crystal, symmetry, theory, result
Cs₃Tl₂NpCl₉, "P-3m1, #164", r²SCAN+U, volume 39.6 Å³/atom
MnCoZn₄, "C2/m, #12", r2SCAN meta-GGA, energy of formation -0.05 eV/atom
Li2InGaTe4, I-4, r²SCAN+rVV10 shifted to the HSE06 gap, refractive index at 589 nm (across c) 2.87; refractive index at 589 nm (along c) 2.92
Tl₆CoCl₈, "R-3m, #166", r²SCAN+U+rVV10, electron density of states mass 12 m_e; effective density of conduction states at 300 K 1e+21 per cm³; distance to the next conduction band of its spin 0.02 eV; distance to the conduction bottom of the other spin 0.11 eV; hole mass 0.75 m_e; hole density of states mass 0.73 m_e
TlCuOsO5, C2/c, r2SCAN meta-GGA, volume 13.5 Å³/atom
ScZn₂In, "Cmcm, #63", r2SCAN meta-GGA, colour CIELAB (L*) 82; colour CIELAB (a*) -3; colour CIELAB (b*) 5; colour CIELAB (C*) 5
GdScCCl₂, "P3m1, #156", r²SCAN+rVV10, nearest neighbours (Sc–C) 2.41 Å; nearest neighbours (Gd–C) 2.49 Å; nearest neighbours (Sc–Cl) 2.61 Å; nearest neighbours (Gd–Cl) 2.77 Å
Cs₂OSeCl₄, "Cmcm, #63", r²SCAN+rVV10, field gradient Vzz (Cl) 15.7 ×10²¹ V/m²; field gradient's asymmetry (Cl) 0.08; quadrupole coupling size (Cl) 31.1 MHz; highest NQR line (Cl) 15.6 MHz
Y₃CoNi₃, "C2/m, #12", r2SCAN meta-GGA, mean Bader basin volume (Y) 16.5 Å³; mean Bader basin volume (Co) 18.3 Å³; mean Bader basin volume (Ni) 21.7 Å³
Fe₁₃O₁₅, "P-1, #2", r²SCAN+U, bulk over shear modulus 2.31; longitudinal sound speed 6.69 km/s; transverse sound speed 3.51 km/s; mean sound speed 3.92 km/s; Debye temperature 532 K; minimum lattice thermal conductivity 1.6 W/(m K)
Sr₂YBiO₆, "P2₁/c, #14", r2SCAN meta-GGA, calculated least direct gap with spin-orbit coupling 2.99 eV
Tc2N, P63/mmc, r2SCAN meta-GGA, energy of formation -0.21 eV/atom